Computed values

An O atom (bonded to 1 In, 1 Ga and 1 Zn; 3.05 Å from the defect) at interstitial H (charge -1; as a hydroxyl; nearest metals Zn at 2.4 Å, In at 2.5 Å, Zn at 2.6 Å, Zn at 3.0 Å and In at 3.0 Å) in a-InGaZnO (In:Ga:Zn = 2:1:2) was studied in r2SCAN (remark: not checked against measurements; a learned potential made the glass; it may ionize in a larger cell; metals trap two of the electrons, and in HSE06 such forms are almost never as stable as charge +1; includes a lasting rearrangement of the glass; without the cell's charged background, about 0.2 eV higher per unit of positive charge; with the core hole its sign may differ), where its initial-state O 1s binding-energy shift (relative to its element's mean in the defect-free film) equals -0.16 eV and its initial-state O 1s binding-energy shift (relative to the same atom without the defect) equals 0.09 eV.
An O atom (neighbours Ga at 1.88 Å (which has 4 O), Ga at 1.90 Å (5 O), Ga at 1.91 Å (4 O); 2.16 Å from the defect) at an O vacancy (charge +2; the missing O was bonded to 2 Ga and 1 Zn; nearest metals Ga at 2.1 Å, Ga at 2.5 Å, Zn at 2.6 Å, Ga at 2.9 Å and Ga at 3.3 Å) in amorphous Ga-Zn oxide (Ga:Zn = 5:1) was studied in r2SCAN (remark: not checked against measurements; a learned potential made the glass; includes a lasting rearrangement of the glass; without the cell's charged background, about 0.2 eV higher per unit of positive charge; with the core hole its sign may differ), where its initial-state O 1s binding-energy shift (relative to its element's mean in the defect-free film) equals 0.88 eV and its initial-state O 1s binding-energy shift (relative to the same atom without the defect) equals 0.98 eV.
An O atom (neighbours Ga at 1.89 Å (which has 4 O), Ga at 1.93 Å (5 O), In at 2.25 Å (6 O), Ga at 2.26 Å (5 O)) in amorphous In-Ga oxide (In:Ga = 1:5) (defect-free, quenched sample 6) was studied in r2SCAN (remark: not checked against measurements; a learned potential made the glass), where its initial-state O 1s binding-energy shift (relative to its element's mean in the defect-free film) equals 0.59 eV.
An O atom (bonded to 2 In and 2 Ga; 3.99 Å from the defect) at interstitial H (charge -1; as a hydroxyl; nearest metals Ga at 2.3 Å, Ga at 2.5 Å, Ga at 2.5 Å, Ga at 2.6 Å and In at 3.0 Å) in a-In-Ga-O (cation ratio In:Ga = 1:2) was studied in r2SCAN (remark: not checked against measurements; a learned potential made the glass; metals trap two of the electrons, and in HSE06 such forms are almost never as stable as charge +1; includes a lasting rearrangement of the glass; without the cell's charged background, about 0.2 eV higher per unit of positive charge; with the core hole its sign may differ), where its initial-state O 1s binding-energy shift (relative to its element's mean in the defect-free film) equals -0.29 eV and its initial-state O 1s binding-energy shift (relative to the same atom without the defect) equals 0.12 eV.
Within r2SCAN, an O atom (bonded to 3 In and 1 Ga; 2.61 Å from the defect) at an O vacancy holding one H (charge +1; as H on metal; the missing O was bonded to 1 In, 2 Ga and 1 Zn; nearest metals Ga at 1.8 Å, Zn at 1.8 Å, In at 2.2 Å, Ga at 2.9 Å and In at 3.7 Å) in a-InGaZnO (In:Ga:Zn = 2:1:1) (remark: not checked against measurements; a learned potential made the glass; without the cell's charged background, about 0.2 eV higher per unit of positive charge; with the core hole its sign may differ) is found to have an initial-state O 1s binding-energy shift (relative to its element's mean in the defect-free film) of 1.00 eV and an initial-state O 1s binding-energy shift (relative to the same atom without the defect) of -0.09 eV.
An O atom (bonded to 3 Ga; 3.88 Å from the defect) at an O vacancy (charge +2; the missing O was bonded to 3 Ga; nearest metals Ga at 2.4 Å, Ga at 2.7 Å, Ga at 2.8 Å, Ga at 3.0 Å and Ga at 3.0 Å) in non-crystalline Ga₂O₃ was studied in r2SCAN (remark: not checked against measurements; a learned potential made the glass; without the cell's charged background, about 0.2 eV higher per unit of positive charge; with the core hole its sign may differ), where its initial-state O 1s binding-energy shift (relative to its element's mean in the defect-free film) equals 0.36 eV and its initial-state O 1s binding-energy shift (relative to the same atom without the defect) equals 0.17 eV.
Within r2SCAN, an O atom (bonded to 2 Ga and 2 Zn; 2.97 Å from the defect) at interstitial H (charge -1; as H on metal; nearest metals Ga at 1.6 Å, Zn at 2.2 Å, Zn at 2.6 Å, Ga at 3.1 Å and Ga at 3.2 Å) in a-InGaZnO (In:Ga:Zn = 1:2:1) (remark: not checked against measurements; a learned potential made the glass; usually not the lowest form at this charge; includes a lasting rearrangement of the glass; without the cell's charged background, about 0.2 eV higher per unit of positive charge; with the core hole its sign may differ) is found to have an initial-state O 1s binding-energy shift (relative to its element's mean in the defect-free film) of -0.34 eV and an initial-state O 1s binding-energy shift (relative to the same atom without the defect) of -0.67 eV.
An O atom (bonded to 1 In and 3 Zn; 3.44 Å from the defect) at interstitial H (charge -1; as H on metal; nearest metals Zn at 1.9 Å, In at 2.0 Å, Zn at 2.1 Å, Zn at 2.8 Å and In at 3.3 Å) in a-In-Zn-O (cation ratio In:Zn = 2:1) was studied in r2SCAN (remark: not checked against measurements; a learned potential made the glass; usually not the lowest form at this charge; without the cell's charged background, about 0.2 eV higher per unit of positive charge; with the core hole its sign may differ), where its initial-state O 1s binding-energy shift (relative to its element's mean in the defect-free film) equals 0.01 eV and its initial-state O 1s binding-energy shift (relative to the same atom without the defect) equals -0.04 eV.
An O atom (bonded to 2 In and 2 Zn; to 2 In and 1 Zn without the defect; 2.73 Å from the defect) at an O vacancy with one H 3.0 Å away (charge -1; as H on metal; the missing O was bonded to 1 In, 1 Ga and 1 Zn; the metals nearest to the vacant site are Zn at 1.6 Å, In at 2.0 Å, Ga at 2.5 Å, Zn at 3.1 Å and Zn at 3.5 Å) in amorphous InGaZnO4 (cooled at 270 K/ps) was studied in r2SCAN (remark: not checked against measurements; a learned potential made the glass; it may ionize in a larger cell; metals trap two of the electrons, and in HSE06 such forms are almost never as stable as charge +1; includes a lasting rearrangement of the glass; without the cell's charged background, about 0.2 eV higher per unit of positive charge; with the core hole its sign may differ), where its initial-state O 1s binding-energy shift (relative to its element's mean in the defect-free film) equals 0.11 eV and its initial-state O 1s binding-energy shift (relative to the same atom without the defect) equals 0.31 eV.
Within r2SCAN, an O atom (bonded to 3 In; 2.61 Å from the defect) at an O vacancy (charge 0; the missing O was bonded to 4 In; nearest metals In at 1.5 Å, In at 1.9 Å, In at 2.4 Å, In at 2.6 Å and In at 3.7 Å) in amorphous In-Ga-Zn oxide (In:Ga:Zn = 10:1:1) (remark: not checked against measurements; a learned potential made the glass; includes a lasting rearrangement of the glass; with the core hole its sign may differ) is found to have an initial-state O 1s binding-energy shift (relative to its element's mean in the defect-free film) of 0.30 eV and an initial-state O 1s binding-energy shift (relative to the same atom without the defect) of 0.42 eV.
Within r2SCAN, an O atom (bonded to 3 Ga; 3.02 Å from the defect) at an O vacancy (charge +2; the missing O was bonded to 2 Ga and 1 Zn; nearest metals Zn at 2.0 Å, Ga at 2.3 Å, Ga at 2.6 Å, In at 3.0 Å and Ga at 3.7 Å) in a-InGaZnO (In:Ga:Zn = 1:4:1) (remark: not checked against measurements; a learned potential made the glass; includes a lasting rearrangement of the glass; without the cell's charged background, about 0.2 eV higher per unit of positive charge; with the core hole its sign may differ) is found to have an initial-state O 1s binding-energy shift (relative to its element's mean in the defect-free film) of -0.14 eV and an initial-state O 1s binding-energy shift (relative to the same atom without the defect) of 0.14 eV.
An O atom (bonded to 2 Ga and 1 Zn; 3.31 Å from the defect) at an O vacancy holding one H (charge +1; as H on metal; the missing O was bonded to 2 Ga and 1 Zn; nearest metals Ga at 1.5 Å, Ga at 2.1 Å, Zn at 2.3 Å, Ga at 3.3 Å and Ga at 3.4 Å) in amorphous Ga-Zn oxide (Ga:Zn = 1:1) was studied in r2SCAN (remark: not checked against measurements; a learned potential made the glass; without the cell's charged background, about 0.2 eV higher per unit of positive charge; with the core hole its sign may differ), where its initial-state O 1s binding-energy shift (relative to its element's mean in the defect-free film) equals 0.23 eV and its initial-state O 1s binding-energy shift (relative to the same atom without the defect) equals 0.11 eV.